DFT results

Ga5P2AsSb2 [Imm2] by DFT (r2SCAN) -> longitudinal speed of sound in a polycrystal 5.037 km/s, transverse speed of sound in a polycrystal 2.979 km/s, elastic Debye temperature 340.6 K
Pd7Ta [Fm-3m, No. 225] by PET-MAD-S 1.6 (machine-learned potential) -> longitudinal speed of sound in a polycrystal 4.721 km/s, transverse speed of sound in a polycrystal 2.429 km/s, elastic Debye temperature 327.3 K